DFT results

Crystal  Symmetry  Theory  Result
LiFeCr2O8  P-4  PBE0  net magnetic moment μ 0.0 μB per atom
SrCa2BiN  P4/mmm  DFT-r2SCAN  incompressibility 55 GPa
hexagonal intermetallic LiGaSn  P6$_3$mc  DFT-r2SCAN  volume per atom 21 A^3/atom
monoclinic osmium oxide (Os$_2$O$_5$)  C2/c  DFT-r2SCAN  volume per atom 11 A^3/atom
cubic Al$_2$La$_6$CN  Fm$\bar{3}$m  DFT-r2SCAN  volume per atom 28 A^3/atom
tetragonal magnesium nickel iron oxide (Mg$_5$Ni$_2$Fe$_5$O$_7$)  P4/mmm  DFT-r2SCAN  mass per unit volume 5.53 g cm⁻³; energy relative to the most stable decomposition products 79 meV/atom; cohesive energy E$_c$ 5.03 eV per atom; N(E$_F$) 0.27 per eV per atom
cubic intermetallic LaRh$_4$Pb$_{12}$  Im$\bar{3}$  DFT-r2SCAN  net magnetic moment μ 0.0 μB per atom
trigonal intermetallic Pd$_5$In$_4$  P$\bar{3}$m1  DFT-r2SCAN  volume per atom 17 A^3/atom
Pt3PbP  P4/nmm  r2SCAN+rVV10  volume per atom 18 A^3/atom
tetragonal lutetium thorium manganese carbide (LuThMn$_2$C$_2$)  P4$_2$22  DFT-PBE  ΔE$_f$ -0.2 eV per atom
Cs3SbTe4  I-43m  DFT-r2SCAN  net magnetic moment μ 0.0 μB per atom
tetragonal TlClO$_2$  P$\bar{4}$2$_1$m  r2SCAN+rVV10  ΔE$_f$ -0.3 eV per atom